Q: What does r2SCAN ΔSCF on r2SCAN+rVV10 geometries give for a Cl atom (bonded to Sn; accepting 2 H bonds from O; one of 2 alike) of intact adsorbed SnCl2 on hydroxylated α-Al2O3(0001), with 15.3 bridging OH per nm² (coverage 0.73 per nm²) (remark: its lab check passed, but had no case like this)?
A: The Cl 2p3/2 BE (vs. E_vac of the adsorbate-free surface, one-point calibration to experiment) is 202.18 eV.

Task: estimate the PBEsol ΔSCF on r2SCAN+rVV10 geometries result for a Cl atom (in ClF2; bonded to 2 F, and to O of the surface) of reacted ClF3 (split into ClF2 (on O and Zn) and F (on Zn)) on hydroxylated wurtzite ZnO(0001), with 5.6 bridging OH per nm² (coverage 0.92 per nm²) (remark: its lab check passed, but had no case like this; the slab has an unscreened polarization field; the slab's own field lowers the top's lines by roughly 0.2 eV against the substrate's; other products may be lower; less sure, as electrons probably drifted into a level that the hole pulls down).
Answer: Cl 2p3/2 BE (vs. E_vac of the adsorbate-free surface, one-point calibration to experiment) 206.31 eV